cubic Eu6Zn15Al8Si (space group Fm-3m); PBE+U; ΔEf: -0.2 eV atom⁻¹
Pt3Se2Te4 (space group C2/m), C2/m order with 50% unlike pairs; PBE+D3(BJ); ΔEf: -0.4 eV atom⁻¹
tetragonal MoPdGe (space group P4/nmm); WC; ΔEf: -0.1 eV atom⁻¹
Fe2PdPtNi4 (space group Pmm2); PBEsol; ΔEf: -0.1 eV atom⁻¹
rhombohedral LiSbS3 (space group R3c); PBE; ΔEf: -0.3 eV atom⁻¹
HfTiNb2Si4 (space group Pm); LDA (remark: doubtful: it includes the strain energy of another functional's geometry); ΔEf: -0.7 eV atom⁻¹
trigonal Ti2Nb3WN6 (space group P3m1); PBEsol; ΔEf: -1.2 eV atom⁻¹
trigonal InGa3S4 (space group P3m1); r2SCAN (remark: doubtful: it includes the strain energy of another functional's geometry); ΔEf: -0.7 eV atom⁻¹
cubic Na3CuI4 (space group P-43m); r2SCAN; ΔEf: -1.2 eV atom⁻¹
orthorhombic Pb2SnHgTe4 (space group Imm2); BLYP (remark: doubtful: it includes the strain energy of another functional's geometry); ΔEf: -0.1 eV atom⁻¹
MoP (space group P-6m2); revPBE; ΔEf: -0.7 eV atom⁻¹
rhombohedral Li4PCl (space group R-3m); PBEsol; ΔEf: -1.0 eV atom⁻¹
trigonal AgSbSe2 (space group P3m1); PBEsol; ΔEf: -0.1 eV atom⁻¹; vs lab value: AgSbSe2 (Fm-3m): formation enthalpy -91 kJ/mol (298 K, EMF)
monoclinic HfZrO4 (space group P2_1/c); r2SCAN; ΔEf: -3.7 eV atom⁻¹
rhombohedral Ga2CS (space group R3m); PBEsol; ΔEf: 0.0 eV atom⁻¹
orthorhombic InLi3S2 (space group Cmme); revPBE+D3(BJ); ΔEf: -0.8 eV atom⁻¹
monoclinic Pt8GeSi7 (space group Pm); SevenNet-l3i5 (machine-learned potential); ΔEf: -0.7 eV atom⁻¹
orthorhombic ZrNbSiGe (space group Pmmm); PET-OMAD-S (machine-learned potential); ΔEf: -0.5 eV atom⁻¹
trigonal InB5N4P2 (space group P3m1); PBE+D3(BJ); ΔEf: 0.1 eV atom⁻¹
orthorhombic Fe2PtNi (space group Pmm2); LDA (remark: doubtful: it includes the strain energy of another functional's geometry); ΔEf: 0.0 eV atom⁻¹
tetragonal CdBe4Se5 (space group I-4m2); PET-OMat-S (machine-learned potential); ΔEf: -0.7 eV atom⁻¹
CuCdScO3 (space group P3m1); PBEsol; ΔEf: -1.8 eV atom⁻¹
SiGe (space group P3m1); PET-OMat-S (machine-learned potential); ΔEf: 0.0 eV atom⁻¹
trigonal In2GaAs3 (space group P3m1); PBE (remark: doubtful: it includes the strain energy of another functional's geometry); ΔEf: -0.2 eV atom⁻¹
orthorhombic Zr2CSi (space group Pmmn); PBE; ΔEf: -0.7 eV atom⁻¹
tetragonal BaReSbBi (space group I4/mmm); PBEsol; ΔEf: 0.0 eV atom⁻¹
Rb2PtC2 (space group P-3m1); PET-MAD-S 1.6 (machine-learned potential); ΔEf: -0.2 eV atom⁻¹
trigonal PbCdTe2 (space group P3m1); PBE; ΔEf: -0.3 eV atom⁻¹
hexagonal SiC (space group P-6m2); RPBE; ΔEf: 1.0 eV atom⁻¹; vs lab value: SiC (cubic, F-43m): formation enthalpy -65 kJ/mol, or -0.337 eV/atom
V2Ni2O3F9 (space group C2); PBE+U; ΔEf: -2.3 eV atom⁻¹
monoclinic PbSi11 (space group Cm); PBEsol (remark: doubtful: it includes the strain energy of another functional's geometry); ΔEf: 0.1 eV atom⁻¹
hexagonal AuBr (space group P6_3mc); PBE+D3(BJ); ΔEf: 0.1 eV atom⁻¹; vs lab value: AuBr (phase not stated): formation enthalpy -14 kJ/mol, or -0.0726 eV/atom (298 K)